First-principles data

Task: estimate the r2SCAN on HSE06 geometries result for a substitutional calcium impurity at the gallium site next to a substitutional iron impurity at the gallium site in GaN (gallium nitride) (charge 0, spin 2, about Cs symmetry, nucleus: Fe with 4 N at 1.82 to 1.95 Å, part of the defect and with the most spin) (remark: transition-metal guests' couplings missed their lab check; the orbital term is left out, and may be large).
Answer: isotropic ⁵⁷Fe hyperfine coupling constant A_iso -9.88 MHz and axial component T of the ⁵⁷Fe hyperfine tensor (A∥ = a_iso + 2T) -1.65 MHz

Task: estimate the LDA + Kubo-Greenwood on PBEsol geometries result for PtAl₂ (amorphous) (quenched from the melt, no thermal motion) (remark: the same calculation in r2SCAN missed its lab check on glasses; a learned potential made the glass).
Answer: residual dc resistivity 151 μΩ cm

Task: estimate the r2SCAN result for a substitutional iron impurity at the titanium site in anatase (titanium dioxide) (total spin moment of 3 μB in the +1 charge state and 4 μB in the 0 charge state) (remark: the same atoms are lower as another defect; such values missed their lab check).
Answer: reorganization energy in charge state +1, from the optimized geometry of charge state 0 0.82 eV, mean number of phonons emitted (Huang–Rhys factor) on relaxing in charge state +1 from the charge 0 geometry 13, energy of the effective phonon mode at charge +1, 1D configuration coordinate for the +1/0 transition 52 meV, reorganization energy in charge state 0, from the optimized geometry of charge state +1 0.94 eV, mean number of phonons emitted (Huang–Rhys factor) on relaxing in charge state 0 from the charge +1 geometry 15 and energy of the effective phonon mode at charge 0, 1D configuration coordinate for the +1/0 transition 57 meV

Task: estimate the HSE06 result for a substitutional bromine impurity at the carbon site in B₄C (boron carbide) in Cm (at the 2a Wyckoff position with 4 B nearest neighbours, average distance 1.56 Å) (remark: this charge state isn't settled).
Answer: shortest Br–B separation, defect charge -2 1.94 angstrom, bromine displacement from the lattice site in the -2 charge state 0.41 angstrom, shortest Br–B separation, defect charge -3 1.94 angstrom and bromine displacement from the lattice site in the -3 charge state 0.42 angstrom